According to DD-RSH-CAM with spin-orbit coupling, Ag3BiCl6 [R-3, No. 148] has a calculated lowest direct band-to-band transition energy minus band gap in DD-RSH-CAM of 0.16 eV.